Calculated properties

Task: estimate the HISS result for a near-interfacial V_Si center in a SiO2-on-Si(111) stack (3.8 Å into Si from interface 2, 4-fold Si-coordinated site) (remark: one site in one model; one charge is only metastable; a nearby site is lower; a lower state of another sort isn't counted; the same calculation in HSE06 missed its lab check).
Answer: -1/-2 trap level above the silicon valence band edge 1.64 eV

Q: What does HISS give for W on Si's site near the interface of Si4O5N2 on Si(001) (1.4 Å into the amorphous Si4O5N2 from interface 2, at a site bonded to 1 N + 3 O) (remark: one site in one model; one charge is only metastable; includes a wider rearrangement of the stack; its rebonding leaves an atom further out short of a bond; the same calculation in HSE06 missed its lab check)?
A: The -1/-2 trap level above the silicon valence band edge is 1.71 eV.